{"formula": "Rb₂AgAsS₄", "sg": "P1̄", "xc": "r²SCAN+rVV10 shifted to the HSE06 gap", "principal refractive index at 589 nm (32° from b)": 2.18, "n(589 nm) at 48° from c": 2.22, "n(589 nm) at 8° from the a axis": 2.30}
{"formula": "Rb2SbOF5", "sg": "I4mm", "xc": "r²SCAN shifted to the HSE06 gap", "refractive index at 589 nm (E ⊥ c)": 1.46, "RI at 589 nm (along c)": 1.50}
{"formula": "Ba2CaUO6", "sg": "P21/c", "xc": "r²SCAN shifted to the HSE06 gap", "index of refraction for b-polarized light (589 nm)": 1.98, "n(589 nm) at 46° from c": 1.98, "n(589 nm) at 10° from the a axis": 2.00}
{"formula": "Cs₂NaLiTe₂", "sg": "Ibam", "xc": "r²SCAN+rVV10 shifted to the HSE06 gap", "real part of the refractive index for E ∥ a at 589 nm": 2.22, "index of refraction for b-polarized light (589 nm)": 2.21, "RI at 589 nm (along c)": 2.22}
{"formula": "Ti(SO3)2", "sg": "P21/c", "xc": "r²SCAN+U shifted to the HSE06 gap", "n(589 nm) at 9° from c": 1.95, "index of refraction for b-polarized light (589 nm)": 2.17, "refractive index at 589 nm nearly normal to the bc plane": 2.20}
{"formula": "C₄H₇AsO₂S₂", "sg": "Fdd2", "xc": "r²SCAN+rVV10 shifted to the HSE06 gap", "real part of the refractive index for E ∥ a at 589 nm": 2.06, "index of refraction for b-polarized light (589 nm)": 2.00, "RI at 589 nm (along c)": 1.93}
{"formula": "SrMnGe₂O₆", "sg": "C2/c", "xc": "r²SCAN+U shifted to the HSE06 gap", "n(589 nm) at 14° from c": 1.81, "index of refraction for b-polarized light (589 nm)": 1.85, "n(589 nm) at 29° from the a axis": 1.87}
{"formula": "ErZn3P3", "sg": "P63/mmc", "xc": "r²SCAN shifted to the HSE06 gap", "refractive index at 589 nm (E ⊥ c)": 3.96, "RI at 589 nm (along c)": 3.99}
{"formula": "LaIBr₂", "sg": "Cmcm", "xc": "r²SCAN+rVV10 shifted to the HSE06 gap", "real part of the refractive index for E ∥ a at 589 nm": 2.34, "index of refraction for b-polarized light (589 nm)": 2.27, "RI at 589 nm (along c)": 2.23}
{"formula": "C8H10FNO4", "sg": "C2", "xc": "r²SCAN+rVV10 shifted to the HSE06 gap", "n(589 nm) at 32° from c": 1.58, "index of refraction for b-polarized light (589 nm)": 1.64, "n(589 nm) at 38° from the a axis": 1.65}
{"formula": "LiTlSr2Br6", "sg": "R3", "xc": "r²SCAN+rVV10 shifted to the HSE06 gap", "refractive index at 589 nm (E ⊥ c)": 1.87, "RI at 589 nm (along c)": 1.85}
{"formula": "Cs2KCoCl6", "sg": "Immm", "xc": "r²SCAN+U+rVV10 shifted to the HSE06 gap", "real part of the refractive index for E ∥ a at 589 nm": 1.95, "index of refraction for b-polarized light (589 nm)": 1.89, "RI at 589 nm (along c)": 1.90}